Simulation summary

| Compound | Symmetry | Method | Average distance from W to its 4 nearest neighbors [Å] |
|---|---|---|---|
| CdZnW2O8 | P2 | PBEsol | 1.861 |
| Mg2H4MoWO10 | P1, #1 | PBEsol | 1.790 |